Calculated properties

When NiHCl(a) → NiCl(a) + H(a) on the Al-terminated (100) face of NiAl is calculated with rev-vdW-DF2, the Ni-H bond length in the transition state (breaking bond) is 2.86 angstrom, the magnitude of the TS imaginary frequency with the slab atoms held fixed is 486 cm⁻¹, the net Bader charge of the adsorbate at the transition state is -2.63 e and the E_ZPE(TS) − E_ZPE(IS) is -0.07 eV.